DFT results

Compound	Space group	Theory	Density [g/cm³]	E_coh [eV/atom]	lab value
copper selenide CuSe	Pa-3	r2SCAN+rVV10	6.50	3.52	CuSe (P63/mmc): cohesive energy = 603 kJ/mol (heats of formation); CuSe (klockmannite, P63/mmc): density = 5.99 g/cm³ (natural mineral)